rutile CoF2, neutral vacant Co site, 24-atom cell
functional: PBEsol
remark: doubtful
total magnetization of the cell: 19 μB

LiSbSeS [Cc, monoclinic]
functional: PET-OMat-S (machine-learned potential)
E_f: -0.65 eV/atom

Zr4CAs4 [I4/mmm], (100) surface, 4.6 Å film
functional: PBEsol
surface energy γ: 0.69 J/m2

Al2CS [R3m, rhombohedral], (11-20) face, 8.6 Å film
functional: HSE06
IP: 5.07 eV

BeMg2S2Se [P3m1, trigonal], neutral antisite Se on the S sublattice (next to 3 Be and 1 Mg), 24-atom cell, from the pure elements
functional: PBE
E_f: 0.11 eV

BAs [P63/mmc, hexagonal], substitutional C on the As site, 1 in 24
functional: rev-vdW-DF2
theoretical E_LUMO − E_HOMO: 0.000 eV

W4GeSi7 [Amm2], neutral Ge-on-W antisite (next to 10 Si), 24-atom cell
functional: PBE
DOS within ~0.4 eV of E_F: 0.292 states/eV per atom

Si5C3Ge2 [Cm, monoclinic], neutral vacant Si site (site 2 of 3), 30-atom cell
functional: PBEsol
DOS within ~0.4 eV of E_F: 0.132 states/eV per atom

LaBi3Al4O12 [Im-3m, cubic]
functional: PBEsol
remark: doubtful: the cell and its end members may not have kept one structure
LaAlO3–BiAlO3 mixing energy (Pm-3m endmembers as reference): -2.457 meV/atom

In2Al2P3As [Cmm2, orthorhombic]
functional: GFN1-xTB (tight binding)
bulk modulus B: 68 GPa

InScAl2O6 [P21/c, monoclinic]
functional: SevenNet-0 (machine-learned potential)
E_f: -2.64 eV/atom

CoNiAs2 [P-3m1]
functional: PBE
remark: doubtful
E_f: -0.23 eV/atom